DFT results

We ran r²SCAN on Zn9Ag2Sr3 (Immm) and found that its average Sr Bader charge is 1.32 e, its average Ag Bader charge is -0.52 e and its average Zn Bader charge is -0.33 e.